Simulation summary

* Bi₂HfP₂Ti₃ (No. 156), (112̄0) surface plane, film 3.7 angstroms in thickness: PBEsol density of states within about 0.2 eV of the Fermi level 0.751 states/eV per atom
* Ga₃Pd₂RhSc₃ (No. 189), neutral H in an interstitial position, 27-atom cell, chemical potentials of the pure elements: SevenNet-0 (machine-learned potential) formation energy -0.3 eV
* MgO₆Sc₂V (No. 1): HSE06 theoretical widest gap near the Fermi level 2.995 eV, theoretical gap between filled and empty levels 2.995 eV, largest spin moment on one atom 0.816 μB
* Hf₂Se₃TaTe₃ (No. 156): r2SCAN+rVV10 density of states within about 0.4 eV of the Fermi level 0.336 states/eV per atom